Simulation summary

At the r2SCAN level, Zr_i in amorphous Ni$_{60}$Nb$_{40}$ (seeded in the largest open-volume sites and relaxed, site-averaged) (remark: a learned potential made the glass) shows a Bader partial charge of zirconium at the transition state of the lowest-activation-energy hop of 1.22 e, an atomic volume of Zr from Bader analysis, saddle point of the easiest hop of 13.8 Å3, a m_Zr at the transition state (TS) of the lowest-barrier hop of 0 Bohr magnetons and a distance from Zr to its nearest atom at the easiest hop's saddle of 2.49 angstrom.
At the r2SCAN level, an extra Zr atom in amorphous Ta50Si20N30 (relaxed from the largest voids, mean over sites) (remark: a learned potential made the glass) shows a Bader partial charge of zirconium at the transition state of the lowest-activation-energy hop of 1.61 e, an atomic volume of Zr from Bader analysis, saddle point of the easiest hop of 13.3 Å3, a m_Zr at the transition state (TS) of the lowest-barrier hop of 0 Bohr magnetons and a distance from Zr to its nearest atom at the easiest hop's saddle of 2.14 angstrom.
According to r2SCAN, Cl replacing O next to La replacing Zr in monoclinic ZrO$_{2}$ in P2$_{1}$/c (charge +2, on the O site with 3 Zr at 2.05 to 2.16 Å, atom: Zr with 6 O at 2.01 to 2.22 Å and 1 Cl at 2.51 Å, 2.4 Å from the defect) has a ground-state Bader charge of Zr of 2.59 e and a defect-induced change in the Bader charge on zirconium of -0.07 e.
According to r2SCAN, F replacing O next to the O vacancy in zircon (ZrSiO$_{4}$) (charge +3, atom: Zr with 7 O at 2.10 to 2.29 Å and 1 F at 2.22 Å, 2.2 Å from the defect) has a ground-state Bader charge of Zr of 2.79 e and a defect-induced change in the Bader charge on zirconium of 0.04 e.
At the r2SCAN level, Zr migration by the vacancy mechanism in Ru2Al3 in I4/mmm (starting from Zr on Ru's site and a vacancy of Ru, whose lowest pair has Zr moved to Al's site) shows a Bader charge of Zr in the lowest-energy configuration of 1.50 e, a μ(Zr) in the lowest-energy state of 0 Bohr magnetons, a defect-induced volume change upon relaxation, lowest-energy state of 10.9 Å3, a d$_{min}$(Zr-Ru) in the lowest-energy configuration of 2.63 angstrom and a d$_{min}$(Zr-Al) in the lowest-energy configuration of 2.81 angstrom.